Computed values

## Ti3AsN (P63/mmc, No. 194)
MS2 results
density of states within about 0.2 eV of the Fermi energy: 1.048 states/eV per atom

## RbKCaO2 (I4mm, No. 107)
DFT-PBEsol results
density of states within about 0.2 eV of the Fermi energy: 0.977 states/eV per atom

## gamma''-NbNi3 (I4/mmm, No. 139), +1% uniaxial strain along [110], other dimensions held
DFT (r2SCAN) results
density of states within about 0.2 eV of the Fermi energy: 0.402 states/eV per atom
average band velocity magnitude at E_F: 4.171 10⁵ m/s
E_strain: 1.373 meV/atom
uniaxial normal stress (compression negative): 3.584 GPa

## Ti3Mg5 (Pmmm, No. 47)
AM05 results
density of states within about 0.2 eV of the Fermi energy: 1.068 states/eV per atom
spin polarization P close to the Fermi level: -12.42 %
largest on-site spin moment: 0.568 Bohr magnetons

## MgTi2Pt2 (Immm, No. 71), on the lattice of MgSc2Pt2
hybrid DFT (HSE06) results
density of states within about 0.2 eV of the Fermi energy: 0.496 states/eV per atom
spin polarization P close to the Fermi level: -12.56 %
largest on-site spin moment: 1.029 Bohr magnetons

## NbCrN (P4/nmm, No. 129), +2% uniaxial strain along [001]
HISS results
density of states within about 0.2 eV of the Fermi energy: 0.276 states/eV per atom
E_strain: 6.377 meV/atom
uniaxial normal stress (compression negative): 8.925 GPa

## Y2TiNbGe2 (P-4m2, No. 115), on the lattice of Sc2TiNbGe2
DFT-PBEsol results
remark: doubtful: two programs disagree under PBEsol
density of states within about 0.2 eV of the Fermi energy: 0.842 states/eV per atom

## Zr5Ru3 (P4/mmm, No. 123), -2.25% uniaxial strain along [110]
r2SCAN-L results
density of states within about 0.2 eV of the Fermi energy: 0.685 states/eV per atom
E_strain: 4.953 meV/atom
uniaxial normal stress (compression negative): -3.620 GPa

## Sc3NiAl5 (P-62m, No. 189), on the lattice of La3NiAl5
SCAN results
density of states within about 0.2 eV of the Fermi energy: 0.404 states/eV per atom

## Cu2Ag2SnSb (P4mm, No. 99)
r2SCAN+rVV10 results
density of states within about 0.2 eV of the Fermi energy: 0.289 states/eV per atom

## Zr2CrAu (Fm-3m, No. 225)
WC results
density of states within about 0.2 eV of the Fermi energy: 1.030 states/eV per atom
average band velocity magnitude at E_F: 2.821 10⁵ m/s

## YMnSi (P4/nmm, No. 129), on the lattice of LaMnSi
r2SCAN+D3(BJ) results
density of states within about 0.2 eV of the Fermi energy: 0.531 states/eV per atom
spin polarization P close to the Fermi level: -72.47 %
largest on-site spin moment: 2.604 Bohr magnetons

## Mo2CGe (R3m), on the lattice of V2CGe
hybrid DFT (HSE06) results
density of states within about 0.2 eV of the Fermi energy: 0.423 states/eV per atom
average band velocity magnitude at E_F: 6.112 10⁵ m/s

## LaNi3ZnAl (P2/m, No. 10)
BLYP results
density of states within about 0.2 eV of the Fermi energy: 0.762 states/eV per atom

## W3P (Pm-3n, No. 223)
DFT (r2SCAN) results
density of states within about 0.2 eV of the Fermi energy: 0.526 states/eV per atom

## IrCu2 (P-3m1, No. 164)
hybrid DFT (HSE06) results
density of states within about 0.2 eV of the Fermi energy: 0.513 states/eV per atom
average band velocity magnitude at E_F: 5.442 10⁵ m/s
Voigt–Reuss–Hill shear modulus: 89.82 GPa
Hill-averaged Young's modulus: 235.2 GPa
elastic stiffness constant C11: 402.7 GPa
elastic stiffness constant C12: 151.6 GPa